{"formula": "calcium titanium nitride (CaTiN2)", "sg": "No. 141", "xc": "r2SCAN", "formation energy from the elements [eV/atom]": -1.46}